Computed values

The (110) facet of chalcopyrite-type zinc germanium phosphide (5.8 Å film) was studied in PBE0@PBE, where its computed minimum direct band gap equals 1.525 eV. Experiment gives bulk ZnGeP2 (chalcopyrite, I-42d) a smallest direct gap of 2.37 eV (298 K).